DFT results

TaMoW3 (I4mm) by SevenNet-l3i5 (machine-learned potential) → lowest optical phonon at the zone centre (negative if imaginary) 83.47 cm⁻¹
YZr2N3 (I4/mmm), (001)-plane biaxial strain: -0.5% by MS-B86bl → volume 13 Å³ per atom
PbCl2 (lead chloride) (P21/m) by vdW-DF2 (remark: without LO-TO splitting) → top optical phonon 186 cm⁻¹
V4CN3 (P2/m), on the lattice of Nb4CN3 by HSE12 → calculated band gap 0.0 eV
Sr3Hf3Sb2P4 (P-1) by hybrid DFT (HSE06) → energy of formation -1.1 eV per atom
Ru2CuAl3 (Cmmm), pressurized to 7.5 GPa by SOGGA → density of states within about 0.2 eV of the Fermi level 0.303 states/eV per atom
YSc2InN4 (I-4m2) by DFT-PBEsol (remark: doubtful) → mean electronic relative permittivity 10.56, long-wavelength refractive index (mean over directions) 3.250
ScTiRuFe (F-43m), on the lattice of ScZrRuFe by DFT (LDA) → net moment 0.1 μB per atom
ordered GaP0.25As0.25Sb0.5 (R3m), pressurized to 4.5 GPa by MS-PBEl → calculated band gap 0.0 eV
GaB4P4Sb (Imm2) by r2SCAN+SOC → energy of formation -0.2 eV per atom
ordered Cd0.6Hg0.4S0.8Te0.2 (Imm2) by r2SCAN+D4 → energy of formation -0.6 eV per atom
Zr2VN3 (Immm) by hybrid DFT (HSE06) (remark: without LO-TO splitting) → top optical phonon 560 cm⁻¹
Hf2InN (P63/mmc), (11-20)-plane biaxial strain: +1% by optB88-vdW → density of states within about 0.2 eV of the Fermi level 0.366 states/eV per atom
Ca4PSbBr2 (P2/m), on the lattice of Ca4PAsBr2 by HISS → calculated band gap 1.6 eV
MgSeS (Cm) by RPA@r2SCAN → energy of mixing from MgSe2 and MgS2 in the R-3m structure 10.64 meV/atom
delafossite copper aluminum oxide (R-3m), +1.6% axial strain in the [11-20] direction by TASK → calculated smallest direct gap 3.341 eV
Ca2AuP (Fm-3m), cell parameters taken from Ba2AuP by hybrid DFT (HSE06) → calculated smallest direct gap 0.374 eV
NbIrTiAl (F-43m) by HISS (remark: not the ground state) → density of states within about 0.2 eV of the Fermi level 0.029 states/eV per atom, spin polarisation near the Fermi level 95.95 %, largest spin moment on one atom 1.853 μB
ordered InTe0.5S0.5 (R3m) by DFT-PBEsol → lowest optical phonon at the zone centre (negative if imaginary) 69.79 cm⁻¹
TiNbAl (P63/mmc) by DFT (r2SCAN) → density of states within about 0.2 eV of the Fermi level 0.422 states/eV per atom, Drude plasma energy (mean over directions) 3.223 eV, Drude plasma energy (in the basal plane) 2.922 eV, Drude plasma energy (along c) 3.752 eV, resistivity times mean free path, ρλ (mean over directions) 20.55 10⁻¹⁶ Ω m², resistivity times mean free path, ρλ (in the basal plane) 26.07 10⁻¹⁶ Ω m²
HgHf2Ti (P4/mmm), cell parameters taken from MgHf2Ti by mBEEF (remark: doubtful) → density of states within about 0.2 eV of the Fermi level 0.744 states/eV per atom
Mg6S5Se (C2/m) by BEEF-vdW (remark: doubtful) → hole mass (harmonic mean over directions) 0.510 m_e
In5As4Sb (Imm2) by HISS → volume 29 Å³ per atom
ZrWS4 (Cm) by r2SCAN+D3(BJ)-ATM → calculated band gap 0.0 eV